Computed values

methyl-functionalized amorphous SiO2 (model of SiOCH) with 2.8 Si-CH3/nm² and 1.4 OH/nm², reaction [C8H17O3P]H* + Ru(EtCp)2 → [C8H17O3P]Ru(EtCp)* + EtCpH (Ru(EtCp)2 = bis(ethylcyclopentadienyl)ruthenium) at a full inhibitor layer of octylphosphonic acid (bound by OctPO3H2 + OH* → PC8H18O3* + H2O; 0.7 per nm²), in-plane cell area 1.45 nm² by r2SCAN+rVV10 (remark: not checked against measurements; one patch of a glass that a learned potential made; the slab may have a lower form) → reaction energy (from the separated reactants to the adsorbed products) 0.17 eV
reaction Mo((CH3)3CN)2(N(CH3)2)2* + O* → Mo((CH3)3CN)2(CH3NCH2)(N(CH3)2)* + OH* on Mo(110) by r2SCAN+rVV10//rev-vdW-DF2 (remark: this method puts whole depositions too far uphill) → reaction energy (each species adsorbed separately) 0.21 eV
Al2O3 (amorphous, bare surface), reaction aniline → NHPh* + H* (by N-H scission), in-plane cell area 1.11 nm² by rev-vdW-DF2//r2SCAN+rVV10 (remark: not checked against measurements; one patch of a glass that a learned potential made) → reaction energy (from the separated reactants to the adsorbed products) -1.56 eV
bare Ru(0001) surface, reaction Co(C5H5)(CO)* → Co(C5H5)* + CO* (further dissociation; following CoCp(CO)2 → Co(C5H5)(CO)* + CO*; the grafted Co is bonded to three Ru of the surface), in-plane supercell area 1.01 nm² by rev-vdW-DF2//r2SCAN+rVV10 (remark: not checked against measurements; a structure isn't fully relaxed) → reaction energy (to the product, at the best site found) 0.03 eV
reaction cyclo[CH(SiCl)CHCHCHCH]* → cyclo[CH(Si)CHCHCHCH]* + Cl* on Si/Ti-terminated C54-TiSi2(131) (axes a < b < c) by optB88-vdW//rev-vdW-DF2 (remark: not checked against measurements) → reaction energy (each species adsorbed separately) -1.02 eV
surface step Al(CH3)3Br* + ScBr2* → Al(CH3)2Br* + Sc(CH3)Br2* on the Al/Sc-terminated (111) face of Al3Sc by rev-vdW-DF2 (remark: this method puts whole depositions too far uphill; an adsorbate has partly split) → reaction energy (each species adsorbed separately) -0.63 eV
CH3C(N)NC(CH2)CH2O* dissociation to CH3C(N)NC(CH2)CH2* + O* at the (111) surface of copper by rev-vdW-DF2 (remark: not checked against measurements) → reaction energy (each species adsorbed separately) 0.28 eV
the reaction Ir(hfac)* + H* → Ir* + Hhfac* on Ir(211), Hhfac: hexafluoroacetylacetone (enol), hfac: hexafluoroacetylacetonate by RPBE//rev-vdW-DF2 (remark: this method puts whole depositions too far uphill) → reaction energy (each species adsorbed separately) 0.43 eV
amorphous Si3N4 with 4.3 NH2 and 4.3 NH per nm², reaction N-H* + HfCp2Cl2 → N-Hf(C5H5)2Cl* + HCl (HfCp2Cl2 = dichlorobis(cyclopentadienyl)hafnium) at a full inhibitor layer of acetylacetone (enol) (bound by Hacac + NH2* → C5H7O2* + NH3; 3.4 per nm²), less one molecule per cell,, 1.16 nm² cell by rev-vdW-DF2//r2SCAN+rVV10 (remark: not checked against measurements; its edge-sharing tetrahedra may be unusually reactive; one patch of a glass that a learned potential made; the slab has a lower form) → reaction energy (from the separated reactants to the separated products) 2.24 eV
reaction Ni(tmeda)Cl2* + BH2* → Ni(tmeda)Cl* + BH2Cl* on Ni(111), tmeda: tetramethylethylenediamine by rev-vdW-DF2 (remark: this method puts whole depositions too far uphill) → reaction energy (each species adsorbed separately) -0.78 eV
pristine TiN(100), reaction W(CO)6 → W(CO)5* + CO*, in-plane cell area 1.16 nm² by RPBE//r2SCAN+rVV10 (remark: not checked against measurements) → reaction energy (from the separated reactants to the adsorbed products) 0.67 eV
otherwise H-covered 4H-SiC(000-1), reaction CH3* → CH2* + H* (decomposition of an adsorbed fragment; the group's H moves to a surface C atom that is two bonds from its site) at two neighbouring top atoms (C-CH3 and bare C), 0.98 nm² cell by RPBE//r2SCAN+rVV10 (remark: not checked against measurements) → reaction energy -0.13 eV
C2H4* → 2 CH2* on Si-terminated Mo3Si(110) by RPBE//rev-vdW-DF2 (remark: not checked against measurements) → reaction energy (each species adsorbed separately) 0.29 eV
reaction NH3* + Cl* → NH2* + HCl* on Al-terminated Al3Ta(110) by RPBE//rev-vdW-DF2 (remark: not checked against measurements) → reaction energy (each species adsorbed separately) 0.99 eV
the reaction HMe-amd* → Me-amd* + H* on Rh(111), HMe-amd: N,N'-dimethylacetamidine, Me-amd: N,N'-dimethylacetamidinate by RPBE//rev-vdW-DF2 (remark: not checked against measurements) → reaction energy (each species adsorbed separately) -0.35 eV